dried a-SiO₂ with strained, exposed Si atoms and 1.4 free OH groups per nm², C atom (bonded to 2 H and 2 C; C-C 1.52 Å) of intact adsorbed BuPO3H2, θ = 0.69 nm⁻² by PBEsol ΔSCF on r²SCAN+rVV10 geometries (remark: its lab check passed, but had no case like this; one small patch, and a learned potential made the glass; the surface is metastable, as it has a lower form; at best metastable, as a reacted form is lower) -> core-level C 1s binding energy (from the vacuum level of the adsorbate-free surface, calibrated to one measured line) 291.18 eV
clean Si-Co-Si trilayer-terminated CoSi₂(111), C atom (bonded to 3 H and Si; one of 2 alike) of intact adsorbed SiMe2(NMe2)2, θ = 0.91 nm⁻² by RPBE ΔSCF on r²SCAN+rVV10 geometries (remark: its lab check passed, but had no case like this; the hole is probably overscreened in this small cell) -> core-level C 1s binding energy (from the Fermi level, calibrated to one measured line) 284.97 eV
bare W(110), C atom (in C2H6N; bonded to 3 H and N; one of 4 alike) of reacted Sn(NMe2)4 (split into C4H12N2Sn (on W) and 2 × C2H6N (on W)), coverage 0.88 per nm² by r²SCAN ΔSCF on r²SCAN+rVV10 geometries (remark: its lab check passed, but had no case like this; other products may be lower) -> core-level C 1s binding energy (from the Fermi level, calibrated to one measured line) 285.40 eV
gaseous tris(cyclopentadienyl)scandium (ScCp3), C atom (bonded to H, 2 C and Sc; one of 15 alike), isolated molecule by PBEsol ΔSCF on r²SCAN+rVV10 geometries (remark: its lab check passed, but lacked some of these elements) -> core-level C 1s binding energy (from the vacuum level, calibrated to one measured line) 289.69 eV, core-level C 1s binding-energy shift (relative to C bonded to 4 H in gaseous CH4) -1.15 eV
bare Mo(110), C atom (bonded to H, O and C, and to 2 Mo of the surface) of intact adsorbed MeCHO, coverage 0.89 per nm² by PBEsol ΔSCF on r²SCAN+rVV10 geometries -> core-level C 1s binding energy (from the Fermi level, calibrated to one measured line) 285.63 eV
gaseous tris(tert-butoxy)(hydroxy)silane (Si(OH)(OtBu)3), C atom (bonded to 3 H and C; one of 9 alike), isolated molecule by r²SCAN ΔSCF on r²SCAN+rVV10 geometries -> core-level C 1s binding energy (from the vacuum level, calibrated to one measured line) 290.18 eV, core-level C 1s binding-energy shift (relative to C bonded to 4 H in gaseous CH4) -0.67 eV, initial-state part of the C 1s shift (relative to C bonded to 4 H in gaseous CH4) 0.11 eV, final-state (screening) part of the C 1s shift (relative to C bonded to 4 H in gaseous CH4) -0.78 eV
bare Ru(0001) slab, C atom (bonded to 3 H and C) of intact adsorbed EtSH, θ = 0.99 nm⁻² by r²SCAN ΔSCF on r²SCAN+rVV10 geometries (remark: its lab check passed, but had no case like this; at best metastable, as a reacted form is lower) -> core-level C 1s binding energy (from the Fermi level, calibrated to one measured line) 285.18 eV
chlorine-passivated Si(100)-2×1 surface with a single Cl on every dimer atom, C atom (in C2H5; bonded to 3 H and C) of reacted AlEt3 (split into C4H10AlCl (with Cl from the slab, with no bond to the surface) and C2H5 (on Si)), θ = 0.85 nm⁻² by PBEsol ΔSCF on r²SCAN+rVV10 geometries (remark: its lab check passed, but had no case like this; other products may be lower) -> core-level C 1s binding energy (from the vacuum level of the adsorbate-free surface, calibrated to one measured line) 289.44 eV
TiN(111), with a full layer of O in the places of the next N, and H on one O in three, C atom (in C7H18NSi, which has no bond to the surface; bonded to 3 H and Si; C-Si 1.87 Å) of reacted trimethyl(pyrrolidino)silane (turned into C7H18NSi (with H from the slab, with no bond to the surface)), coverage 1.08 per nm² by r²SCAN ΔSCF on r²SCAN+rVV10 geometries (remark: its lab check passed, but had no case like this; an idealized termination; other products may be lower; a charge-transfer final state, so the main line may lie higher) -> core-level C 1s binding energy (from the Fermi level, calibrated to one measured line) 286.28 eV
hydroxylated (-111) surface of monoclinic HfO₂ with 2.3 terminal and 2.3 bridging OH groups per nm², C atom (in C11H13Hf; bonded to 3 H and Hf) of the adsorbed product of the step O-H* + HfCp2Me2 → O-Hf(C5H5)2Me* + CH4, θ = 0.76 nm⁻² by r²SCAN ΔSCF on r²SCAN+rVV10 geometries (remark: its lab check passed, but had no case like this; the product may have lower forms) -> core-level C 1s binding energy (from the vacuum level of the adsorbate-free surface, calibrated to one measured line) 288.12 eV
bare Cu(111) slab, C atom (in CO; bonded to O, and to 3 Cu of the surface) of the adsorbed product of the step Mo(CO)6 → Mo(CO)5* + CO*, θ = 1.14 nm⁻² by r²SCAN ΔSCF on r²SCAN+rVV10 geometries (remark: its lab check passed, but had no case like this; the product may have lower forms) -> core-level C 1s binding energy (from the Fermi level, calibrated to one measured line) 285.61 eV
clean RuAl(110) slab, C atom (in C2H5; bonded to 2 H and C, and to 2 Ru of the surface; one of 2 alike) of reacted GaEt3 (split into C2H5Ga (on Al and Ru) and 2 × C2H5 (on Ru)), θ = 1.00 nm⁻² by r²SCAN ΔSCF on r²SCAN+rVV10 geometries (remark: its lab check passed, but had no case like this; other products may be lower) -> core-level C 1s binding energy (from the Fermi level, calibrated to one measured line) 284.78 eV
amorphous Al₂O₃ with 7.2 OH groups/nm², C atom (in C2H2; bonded to H and C, and to O of the surface) of reacted C2H2 (turned into C2H3O (with OH from the slab, on Al)), θ = 0.90 nm⁻² by r²SCAN ΔSCF on r²SCAN+rVV10 geometries (remark: one small patch, and a learned potential made the glass; the surface is metastable, as it has a lower form; other products may be lower) -> core-level C 1s binding energy (from the vacuum level of the adsorbate-free surface, calibrated to one measured line) 290.97 eV
clean a-InGaZnO₄ slab, C atom (in C4H10Al; bonded to 2 H, C and Al; C-C 1.54 Å, C-Al 1.99 Å) of reacted AlEt3 (split into C4H10Al (on O) and C2H5 (on Ga)), θ = 0.86 nm⁻² by r²SCAN ΔSCF on r²SCAN+rVV10 geometries (remark: its lab check passed, but had no case like this; one small patch, and a learned potential made the glass; other products may be lower) -> core-level C 1s binding energy (from the vacuum level of the adsorbate-free surface, calibrated to one measured line) 288.92 eV
pristine (001) facet of C54-type TiSi₂, C atom (bonded to O and 2 C) of intact adsorbed acetylacetone (enol), θ = 0.64 nm⁻² by PBEsol ΔSCF on r²SCAN+rVV10 geometries (remark: its lab check passed, but had no case like this; the thin slab distorts; the surface is metastable, as it has a lower form) -> core-level C 1s binding energy (from the Fermi level, calibrated to one measured line) 286.18 eV
gaseous 1-methoxy-2-methyl-2-propanol (Hmmp), C atom (bonded to 3 H and C; one of 2 alike), free molecule by r²SCAN ΔSCF on r²SCAN+rVV10 geometries -> core-level C 1s binding energy (from the vacuum level, calibrated to one measured line) 290.30 eV, core-level C 1s binding-energy shift (relative to C bonded to 4 H in gaseous CH4) -0.54 eV, initial-state part of the C 1s shift (relative to C bonded to 4 H in gaseous CH4) 0.12 eV, final-state (screening) part of the C 1s shift (relative to C bonded to 4 H in gaseous CH4) -0.66 eV